crystal	symmetry	functional	calculated VBM–CBM gap [eV]
tetragonal MnFr$_3$Br$_5$	I4/mcm	hybrid DFT (HSE06)	4.62